K2TlAsS3 (space group P213)
functional: PBEsol
change of the mean refractive index with pressure: 106.01 10⁻³ per GPa
largest stress-optic coefficient: 62.04 per TPa
largest acousto-optic figure of merit for longitudinal sound: 277.99 10⁻¹⁵ s³/kg
largest Brillouin figure n⁷p²/ρv: 2410.3 10⁻⁹ m² s/kg